First-principles data

Q: What does HSE06 on r²SCAN geometries give for an O atom (bonded to 1 In, 1 Ga and 1 Zn; 3.68 Å from the defect) at an O vacancy (charge +2; the missing O was bonded to 1 In, 1 Ga and 2 Zn; nearest metals Zn at 1.8 Å, Zn at 1.8 Å, Ga at 2.7 Å, In at 3.0 Å and Zn at 3.0 Å) in amorphous InGaZnO4 (cooled at 3 K/ps) (remark: such values missed their lab check; a learned potential made the glass; includes a lasting rearrangement of the glass)?
A: The ¹⁷O quadrupole coupling constant (C_Q) is 2.30 MHz.